crystal; symmetry; case; method; remark; result
Ca3Fe2O5Cl2; I4/mmm; -; mBEEF; doubtful: it includes the strain energy of another functional's geometry; E_form -2.39 eV atom⁻¹
Cs3MnO4; I-42m, no. 121; on the lattice of Cs3ReO4; r²SCAN; doubtful; effective mass of electrons 4.46 m0
Ti3MoSi4C8; R3m, no. 160; at 3 GPa; r²SCAN; -; average volume per atom 11.5 A^3/atom
V4Ta5; I4/mmm; -; PET-OMat-S (machine-learned potential); -; "polycrystalline shear modulus in the Voigt-Reuss-Hill approximation 29.85 GPa; VRH Young's modulus 84.77 GPa; elastic constant C11 228.3 GPa; elastic constant C12 152.5 GPa; elastic constant C13 150.6 GPa; elastic constant C33 225.7 GPa"
CoCuInSb; P2/m, no. 10; on the lattice of CoAuInSb; r²SCAN; -; "average distance from each atom to its closest neighbor 2.653 Å; mean distance d_avg of the 8 nearest atoms from the Cu site 2.732 Å"
AgScSe2; P3m1, no. 156; on the lattice of AgAlSe2; MVS; -; effective mass of electrons 0.65 m0
Ta5Pb; Cmmm, no. 65; -; TM; -; density of states within about 0.2 eV of the Fermi energy 0.686 states/eV per atom
Pt5Al3; Cmmm, no. 65; -; TM; -; density of states within about 0.2 eV of the Fermi energy 0.310 states/eV per atom
ordered Si1.5Ge0.5C; Cmc2_1, no. 36; +1% uniaxial strain along [100]; GGA-PBEsol; -; "hole eff. mass (directional harmonic avg.) 0.638 m0; strain energy per atom 1.087 meV atom⁻¹; stress along the uniaxial loading direction (positive for tension) 2.908 GPa"
Ru3Ni2Al5; P2/m; -0.75% biaxial strain in the (001) plane; MACE-MPA-0 (machine-learned potential); -; "strain energy per atom 1.565 meV atom⁻¹; mean in-plane stress σ∥ (positive = tensile) -2.591 GPa"
CoCu2Al3; P4/mmm, no. 123; -; SevenNet-0 (machine-learned potential); doubtful: it relaxed to a cell whose proportions differ from the given one's by over 8%; "elastic constant C44 28.89 GPa; Poisson's ratio (Voigt–Reuss–Hill average) 0.405; longitudinal sound velocity vl (polycrystalline) 5.154 km s⁻¹; transverse wave speed cT in a polycrystalline solid 2.058 km s⁻¹; θD from elastic constants 296.4 K"
Ta5WMo6; Immm, no. 71; -; r²SCAN; -; bulk modulus K 251 GPa
TiPt2S2Se4; P3m1; -; LDA; doubtful: it includes the strain energy of another functional's geometry; E_form -0.69 eV atom⁻¹
V2ZrS4Te2; P-3m1, no. 164; on the lattice of Hf2ZrS4Te2; r2SCAN+rVV10; -; "density of states within about 0.2 eV of the Fermi energy 0.484 states/eV per atom; spin polarization around the Fermi energy 78.18 %; maximum local spin moment 1.634 Bohr magnetons"
InGa7Te2Se6; P3m1; +2.4% biaxial strain in the (0001) plane; r2SCAN+D3(BJ); -; average volume per atom 27.4 A^3/atom
Pt2Al3; P6_3/mmc, no. 194; at 6 GPa; EAM (force field); doubtful: it relaxed to a cell whose proportions differ from the given one's by over 8%; average volume per atom 16.5 A^3/atom
ZrPdGe; Pnma, no. 62; -; AM05; -; average volume per atom 16.8 A^3/atom
Cs2SiS3; C2/m; -; GGA-PBEsol; doubtful; hole eff. mass (directional harmonic avg.) 1.810 m0
Pb2GeO4; Pmc21; -; HSE; -; theoretical lowest direct band-gap energy E_dir 1.083 eV
Ga3BN2P2; P3m1; at 3 GPa; GGA-PBEsol; -; theoretical bandgap energy 0.00 eV
SrCoCuGa2; P4/mmm; -; GGA-PBEsol; -; average volume per atom 19.0 A^3/atom
SrZn6; P4/mmm, no. 123; -; GGA-PBEsol; without LO-TO splitting; ω_max(Γ) 200 cm-1
MnNi6Zn; P-6m2, no. 187; -3.6% uniaxial strain along [1-100]; GGA-PBEsol; -; average volume per atom 10.7 A^3/atom
C2H3P; Cmc2_1, no. 36; -; r2SCAN+D3(BJ); -; min. optical phonon freq. at Γ (imag. as negative) 65.03 cm-1
CuAl8; I4/mmm, no. 139; -; PET-OMat-S (machine-learned potential); -; bulk modulus K 79 GPa
Ba2Ir2Al7Ga; P2/m, no. 10; -; GGA-PBEsol; -; θD from elastic constants 305.1 K
CaAlCl6; Fm-3m, no. 225; -; PET-MAD-S 1.6 (machine-learned potential); -; "longitudinal sound velocity vl (polycrystalline) 5.324 km s⁻¹; transverse wave speed cT in a polycrystalline solid 3.000 km s⁻¹; θD from elastic constants 313.0 K"
Ti2Te3; R-3; -; r²SCAN; -; density of states within about 0.2 eV of the Fermi energy 0.695 states/eV per atom
Sr4Au3Sb; I4/mmm, no. 139; +2% biaxial strain in the (001) plane, other dimensions held; r²SCAN; -; "density of states within about 0.2 eV of the Fermi energy 0.542 states/eV per atom; strain energy per atom 6.866 meV atom⁻¹; mean in-plane stress σ∥ (positive = tensile) 1.784 GPa"
Mg2Hf2Pt4SbAs3; C2, no. 5; -0.8% biaxial strain in the (001) plane; SevenNet-l3i5 (machine-learned potential); -; "strain energy per atom 1.129 meV atom⁻¹; mean in-plane stress σ∥ (positive = tensile) -1.115 GPa"
orthorhombic iridium monosilicide; -; +1.5% biaxial strain in the (001) plane; HSE; -; theoretical bandgap energy 0.00 eV
Sc3Sn; Pm-3m, no. 221; -; SCAN; -; "density of states within about 0.2 eV of the Fermi energy 2.002 states/eV per atom; ⟨vF⟩ 2.013 10⁵ m/s"